Computed values

Compound & Symmetry & Case & Method & Remark & Result \\
\hline
Ru(acac)2(CO)2 adsorbed on Ru(10-15) precovered with 8.9 H per nm² & - & 1.69 nm² cell, acac: acetylacetonate & RPBE//rev-vdW-DF2 & the same calculation in rev-vdW-DF2 missed its lab check on clean surfaces & adsorption energy ΔE$_{ads}$ (exothermic negative) 0.90 eV \\
reaction cyclo[C(CH3)(NCH3)N(CH3)SiH]* → SiHC(CH3)(NCH3)2* on Ni/Si-terminated NiSi(010) (axes b < a < c) & - & - & optB88-vdW//rev-vdW-DF2 & the same calculation in rev-vdW-DF2 missed its lab check & forward activation barrier from the adsorbed reactant 0.25 eV \\
F⁻-mediated splitting of Ge(OH)-OGeOH (GeO model cluster) at its Ge–O bond under aqueous conditions & - & associative attack at 1 molar etchant, with 3 more water molecules included explicitly & ωB97M-V/SMD//B3LYP-D4 & this method missed its lab check; the change with temperature is unreliable; counts from a minimum that may not be reached & ΔG‡(80 °C, largest rise from reactants or any earlier minimum, incl. off-path) 63.3 kJ mol⁻¹; log10 k (Eyring, per bond, k in s⁻¹, 80 °C, 1 M etchant) 3.5 \\
Si-precovered Rh(211) (3.7 Si per nm²) with adsorbed SiH$_{3}$SiH$_{2}$ & - & supercell area of 1.07 nm² & r²SCAN+rVV10//rev-vdW-DF2 & the same calculation in rev-vdW-DF2 missed its lab check on clean surfaces; a bond is so stretched that an adsorbate may be little more than its pieces; a pose with a barely broken bond is lower; an adsorbed state may be short-lived; the clean surface was searched harder than the layer; the slab's lower magnetic state isn't used & change in adsorbate binding energy from the clean surface (positive = weakened, negative = strengthened) 0.16 eV \\
hafnium diboride & No. 191 & vacancy-assisted Bi migration, Hf-site substitutional–vacancy pair, vacancy also on the Hf site & r²SCAN & this method missed its lab check; may not be converged with the cell's size; an upper bound & diffusion activation energy at constant vacancy concentration 5.32 eV \\
amorphous mixed oxide of indium, gallium and zinc in the atomic proportions 5:1:3 & - & O atom (neighbours Zn at 1.90 Å (which has 4 O), Zn at 2.01 Å (4 O), Zn at 2.03 Å (4 O), In at 2.29 Å (5 O); 3.36 Å from the defect) at an O vacancy (charge +2; the missing O was bonded to 2 In and 2 Zn; nearest metals In at 2.1 Å, Zn at 2.4 Å, In at 2.6 Å, Zn at 2.8 Å and Zn at 2.8 Å) & LAK with a full core hole on r²SCAN geometries & such values missed their lab check; a learned potential made the glass; includes a lasting rearrangement of the glass & O K-edge XANES onset shift (same atom, with defect minus without) -0.25 eV; O K-edge XAS spectral centroid relative to that of the same atom in the absence of the defect 0.04 eV \\
InGaZnO$_{4}$ (amorphous, quench rate = 3 K/ps) & - & Ga atom (bonded to 4 O; 3.88 Å from the defect) at interstitial H (charge +1; as a hydroxyl; nearest metals Ga at 2.2 Å, Zn at 2.4 Å, Zn at 2.4 Å, Zn at 2.5 Å and In at 2.7 Å) & r²SCAN & not checked against measurements; a learned potential made the glass; without the cell's charged background, about 0.2 eV higher per unit of positive charge; with the core hole its sign may differ & initial-state ΔBE(Ga 1s) vs. the Ga mean in the defect-free film 0.01 eV; initial-state Ga 1s core-level binding energy shift relative to the same atom in the defect-free structure 0.04 eV \\
hydroxyl-terminated monoclinic HfO$_{2}$(-111) with 2.3 terminal and 2.3 bridged OH per nm² & - & band of the symmetric Hf-O stretch of OH bonded to two Hf (one mode per cell) at the reacting site after the step O-H* + MoOCl4 → O-MoOCl3* + HCl, 1.3 nm² surface cell & rev-vdW-DF2 & such values missed their lab check in r2SCAN+rVV10; other bonds also changed, which the equation doesn't show; the product may have lower forms; less sure, as it couples to atoms that were held & band position (harmonic approximation) 495 1/cm \\
ordered Hf$_{0.5}$Zr$_{0.5}$O$_{2}$ & No. 7 & Sc–Al defect pair (Sc$_{Hf}$–Al$_{Hf}$), polar orthorhombic phase, Hf and Zr in alternate (001) planes, charge -1, spin 1/2, about C1 symmetry, nucleus: O with 1 Al at 1.99 Å, 1 Hf at 2.05 Å and 1 Zr at 2.19 Å, 2.33 Å from the atom with the most spin & r²SCAN on HSE06 geometries & this charge is never the stable one & e²qQ/h for ¹⁷O -2.45 MHz; Voronoi spin population of the atom 0.212 electrons \\
V_O near the amorphous-Al$_{2}$O$_{3}$/ZnO(11-20) interface & - & z = 0.6 Å into ZnO, with z = 0 at interface 2, site surrounded by 1 Al and 3 Zn nearest neighbours & r²SCAN & one site in one model; shallow levels aren't counted & stable charge state across the ZnO band gap 2 e \\
silyl-transfer reaction Ti(CH$_{3}$)Cl$_{3}$ + SiHCl$_{3}$ → Ti(SiCl$_{3}$)Cl$_{3}$ + CH$_{4}$ in the gas phase & - & - & ωB97X-D3(BJ) & - & entropy change from separated reactants to the transition state on the singlet potential energy surface at 298 K and 1 bar -176.2 J/(mol K); ΔZPE‡ (singlet, relative to separated reactants) 1.9 kJ mol⁻¹ \\
Mg2/Co(0001) & - & putative global minimum, unreacted with the surface & r²SCAN+rVV10 & this method missed its lab check & binding energy per atom relative to isolated adatoms (positive = bound) -0.05 eV; E$_{detach}$ (one atom to an isolated adatom) -0.10 eV; energy per atom relative to the bulk metal -0.47 eV; average binding energy per atom of the supported cluster, free-atom reference (positive = bound) 2.29 eV \\